Computed values

Compound; Case; Theory; Remark; in-plane (⊥ c) lattice thermal conductivity at 300 K [W/m·K]; Phonon thermal conductivity parallel to the c-axis at T = 300 K [W/m·K]
4H-silicon carbide; boron interstitial defect (Bᵢ), 4H polytype, charge +3, no free-carrier scattering, 1e20 defects/cm³; r²SCAN + T-matrix and Boltzmann transport; "this method missed its lab check on dopants that give free carriers; the defect's scattering is probably a little low"; 324; 275